Calculated properties

| formula | space group | case | functional | surface formation energy [J/m^2] |
|---|---|---|---|---|
| KGaS2 | C2/c | (111) surface | r2SCAN+rVV10 | 0.51 |